An O atom (bonded to 2 In and 1 Zn; to 2 In, 1 Ga and 1 Zn without the defect; 3.64 Å from the defect) at interstitial H (charge +1; as a hydroxyl; nearest metals In at 2.5 Å, In at 2.7 Å, Zn at 2.8 Å, In at 2.9 Å and In at 3.0 Å) in a-InGaZnO (In:Ga:Zn = 5:1:3) was studied in DFT-r2SCAN (remark: such values missed their lab check; a learned potential made the glass), where its NQCC C_Q for ¹⁷O equals 3.07 MHz and its EFG asymmetry parameter η equals 0.89.
An O atom (neighbours Zn at 2.00 Å (which has 4 O), Zn at 2.02 Å (4 O), In at 2.18 Å (5 O), In at 2.25 Å (6 O); 2.7 Å from the defect) at an O vacancy (charge 0; the missing O was bonded to 2 Ga and 1 Zn; nearest metals Ga at 1.4 Å, Ga at 1.7 Å, Zn at 2.0 Å, Zn at 3.0 Å and In at 3.2 Å) in a-InGaZnO (In:Ga:Zn = 2:1:2) was studied in DFT-r2SCAN (remark: such values missed their lab check; a learned potential made the glass), where its NQCC C_Q for ¹⁷O equals 2.62 MHz and its EFG asymmetry parameter η equals 0.41.
An O atom (bonded to 2 In, 1 Ga and 1 Zn; 3.23 Å from the defect) at an O vacancy (charge 0; the missing O was bonded to 1 In and 2 Ga; nearest metals Ga at 1.4 Å, In at 1.9 Å, Ga at 2.0 Å, In at 3.5 Å and In at 3.6 Å) in amorphous In-Ga-Zn oxide (In:Ga:Zn = 4:1:1) was studied in LAK on r2SCAN geometries (remark: such values missed their lab check; a learned potential made the glass), where its NQCC C_Q for ¹⁷O equals -3.39 MHz.
Within DFT-r2SCAN, an O atom (bonded to 1 In and 3 Zn at 1.89 to 2.23 Å) in amorphous InGaZnO4 (cooled at 270 K/ps) (defect-free, quenched sample 1) (remark: such values missed their lab check; a learned potential made the glass) is found to have a NQCC C_Q for ¹⁷O of 2.11 MHz and an EFG asymmetry parameter η of 0.49.
Within HSE06 on r2SCAN geometries, an O atom (bonded to 1 In, 1 Ga and 1 Zn; 2.93 Å from the defect) at interstitial H (charge -1; as H on metal; nearest metals Zn at 1.6 Å, Zn at 1.7 Å, In at 2.6 Å, Ga at 2.9 Å and Zn at 3.2 Å) in a-InGaZnO (In:Ga:Zn = 2:1:1) (remark: such values missed their lab check; a learned potential made the glass; usually not the lowest form at this charge; includes a lasting rearrangement of the glass) is found to have a NQCC C_Q for ¹⁷O of -2.39 MHz.
Within LAK on r2SCAN geometries, an O atom (bonded to 2 In and 1 Ga at 1.85 to 2.16 Å) in amorphous indium gallium oxide with an atomic In:Ga ratio of 1:1 (pristine, quenched model 4) (remark: such values missed their lab check; a learned potential made the glass) is found to have a NQCC C_Q for ¹⁷O of 4.68 MHz.
Within DFT-r2SCAN, an O atom (bonded to 3 Ga at 1.83 to 1.96 Å) in Ga2O3 (amorphous) (pristine, quenched model 1) (remark: such values missed their lab check; a learned potential made the glass) is found to have a NQCC C_Q for ¹⁷O of 5.74 MHz and an EFG asymmetry parameter η of 0.83.
Within DFT-r2SCAN, an O atom (bonded to 2 In and 2 Zn; 2.63 Å from the defect) at interstitial H (charge +1; as a hydroxyl; nearest metals Zn at 2.6 Å, Zn at 2.6 Å, In at 2.6 Å, Zn at 2.8 Å and Zn at 2.8 Å) in amorphous In-Ga-Zn oxide (In:Ga:Zn = 5:1:6) (remark: such values missed their lab check; a learned potential made the glass; includes a lasting rearrangement of the glass) is found to have a NQCC C_Q for ¹⁷O of 2.05 MHz and an EFG asymmetry parameter η of 0.14.
Within HSE06 on r2SCAN geometries, an O atom (bonded to 2 In and 2 Zn; 3.70 Å from the defect) at an O vacancy (charge 0; the missing O was bonded to 1 In and 3 Zn; nearest metals In at 1.9 Å, Zn at 2.0 Å, Zn at 2.5 Å, Zn at 2.6 Å and Zn at 3.3 Å) in amorphous In-Zn oxide (In:Zn = 1:2) (remark: such values missed their lab check; a learned potential made the glass; the structure isn't a minimum in HSE06; includes a lasting rearrangement of the glass) is found to have a NQCC C_Q for ¹⁷O of 2.94 MHz.
An O atom (bonded to 2 In and 2 Ga at 1.91 to 2.18 Å) in a-InGaZnO (In:Ga:Zn = 1:3:2) (pristine, quenched model 5) was studied in DFT-r2SCAN (remark: such values missed their lab check; a learned potential made the glass), where its NQCC C_Q for ¹⁷O equals -0.74 MHz and its EFG asymmetry parameter η equals 0.73.
Within LAK on r2SCAN geometries, an O atom (bonded to 3 Ga; 3.22 Å from the defect) at an O vacancy holding two H (charge +2; as one H on metal and a hydroxyl; the missing O was bonded to 4 Ga; nearest metals Ga at 1.8 Å, Ga at 2.0 Å, Ga at 2.2 Å, Ga at 2.2 Å and Ga at 3.3 Å) in amorphous indium gallium oxide with an atomic In:Ga ratio of 1:2 (remark: such values missed their lab check; a learned potential made the glass) is found to have a NQCC C_Q for ¹⁷O of 4.64 MHz.
An O atom (neighbours Ga at 1.90 Å (which has 4 O), In at 2.10 Å (5 O), In at 2.22 Å (5 O), In at 2.32 Å (6 O); 2.71 Å from the defect) at an O vacancy holding one H (charge +1; as H on metal; the missing O was bonded to 3 In; nearest metals In at 2.1 Å, In at 2.3 Å, In at 2.4 Å, In at 2.9 Å and Zn at 3.2 Å) in a-InGaZnO (In:Ga:Zn = 10:1:1) was studied in HSE06 on r2SCAN geometries (remark: such values missed their lab check; a learned potential made the glass), where its NQCC C_Q for ¹⁷O equals 3.60 MHz and its EFG asymmetry parameter η equals 0.09.
Within r2SCAN with semicore states, an O atom (bonded to 2 In and 2 Zn at 2.01 to 2.15 Å) in a-InGaZnO (In:Ga:Zn = 3:1:1) (pristine, quenched model 2) (remark: such values missed their lab check; a learned potential made the glass) is found to have a NQCC C_Q for ¹⁷O of 2.42 MHz.
An O atom (bonded to 3 In at 2.05 to 2.12 Å) in amorphous indium gallium oxide with an atomic In:Ga ratio of 2:1 (pristine, quenched model 2) was studied in r2SCAN with semicore states (remark: such values missed their lab check; a learned potential made the glass), where its NQCC C_Q for ¹⁷O equals 5.21 MHz.
Within HSE06 on r2SCAN geometries, an O atom (bonded to 1 In and 3 Zn; to 1 In, 1 Ga and 2 Zn without the defect; 2.63 Å from the defect) at an O vacancy holding one H (charge -1; as H on metal; the missing O was bonded to 1 In, 1 Ga and 2 Zn; nearest metals Zn at 2.0 Å, Ga at 2.0 Å, In at 2.1 Å, Zn at 2.3 Å and Zn at 3.4 Å) in a-InGaZnO (In:Ga:Zn = 1:1:2) (remark: such values missed their lab check; a learned potential made the glass; it may ionize in a larger cell; metals trap two of the electrons, and in HSE06 such forms are almost never as stable as charge +1) is found to have a NQCC C_Q for ¹⁷O of -1.71 MHz.
Within LAK on r2SCAN geometries, an O atom (bonded to 2 Ga and 1 Zn; 2.77 Å from the defect) at interstitial H (charge +1; as a hydroxyl; nearest metals Ga at 2.4 Å, Zn at 2.5 Å, Ga at 2.7 Å, Ga at 2.8 Å and Zn at 2.8 Å) in amorphous Ga-Zn oxide (Ga:Zn = 2:1) (remark: such values missed their lab check; a learned potential made the glass) is found to have a NQCC C_Q for ¹⁷O of 4.98 MHz.